the gas-phase insertion Ni(tmeda)Cl2 + SiF2 → Ni(SiClF2)(tmeda)Cl, tmeda: tetramethylethylenediamine by ωB97X-D3(BJ) → product Ni-Cl distance for the bond that was broken 3.52 Å, Mayer bond order between the formerly bonded Ni and Cl atoms in the product 0.03, r_Ni–Si (new bond, product geometry) 2.19 Å, BO_Mayer(Ni–Si) of the new bond in the product 0.97, r_Si–Cl (new bond, product geometry) 2.07 Å, BO_Mayer(Si–Cl) of the new bond in the product 1.10